Task: estimate the LDA result for VIn₇Se₈ (space group Pm) (middle pair) (remark: doubtful: it includes the strain energy of another functional's geometry).
Answer: E_int of the pair (< 0 for attraction) -0.119 eV

Q: What does r²SCAN give for Ba(La) in CaLa₂CoBi (space group P2/m) (1 in 12)?
A: The length of lattice vector a is 5.107 Å, the lattice constant b is 5.179 Å, the unit-cell edge length c is 5.591 Å, the avg. dopant–NN distance (2 neighbors) is 2.866 Å and the ΔV_atom/V_atom is 1.397 %.

Task: estimate the r²SCAN result for CrPdAs (space group P-62m).
Answer: mean atomic volume 15.6 Å³/atom

Q: What does LDA give for Co2PdSi2 (space group P4/mbm)?
A: The calculated VBM–CBM gap is 0.00 eV.

Task: estimate the HSE06 result for the (110) surface plane of NiCuTe (space group F4̄3m) (8.2 Å film).
Answer: calculated VBM–CBM gap 0.00 eV

Task: estimate the HSE06 result for Zr(Mg) in ilmenite-type MgSiO₃ (1 in 8).
Answer: calculated width of the largest electronic gap close to E_F 5.871 eV, calculated energy gap between occupied and unoccupied states 1.570 eV, net spin magnetisation per cell 2 Bohr magnetons and largest local spin magnetic moment μ_spin 0.943 Bohr magnetons
In the lab, undoped MgSiO3 (enstatite, Pbca) shows a band gap of 8.8 eV (300 K, normal-incidence specular reflectance).

Task: estimate the SevenNet-l3i5 (machine-learned potential) result for the (100) surface plane of AgCu₂PSe₄ (space group I4̄2m) (14.3 Å film).
Answer: surface energy σ 0.30 J m-2

Task: estimate the HSE06 result for Na2AlScTeSe3 (space group C2/m).
Answer: ΔE_f -1.32 eV/atom

Q: What does r²SCAN give for the (001) surface plane of Sc₂SbSe (space group Pmmn) (20.7 Å film)?
A: The surface energy σ is 1.03 J m-2.

Task: estimate the PBEsol result for Cs₂NbCl₄Br₂ (space group I4/mmm).
Answer: Θ_D (elastic) 135.5 K

Task: estimate the PBEsol result for La₅AgPb₃ (space group P6₃/mcm).
Answer: bulk modulus B 51 GPa

Task: estimate the HSE06 result for N(O) (next to 1 Ge and 2 Zr) in Zr₂TiGeO₈ (space group Cmmm) (1 in 32).
Answer: substitution energy E_sub 5.11 eV

Q: What does PET-OMat-S (machine-learned potential) give for Zn₅SSe₂Te₂ (space group Cm)?
A: The bulk modulus B is 51 GPa.

Task: estimate the r²SCAN result for LaPdAlGaGe (space group C2).
Answer: mean interatomic distance between aluminum and its 4 nearest neighbouring atoms 2.525 Å

Q: What does PBEsol give for Mn2RhGa (space group F-43m) (remark: not the ground state)?
A: The largest local spin magnetic moment μ_spin is 3.167 Bohr magnetons.

Q: What does DD-RSH-CAM give for HgVO₃ (space group P1̄)?
A: The calculated VBM–CBM gap is 3.15 eV.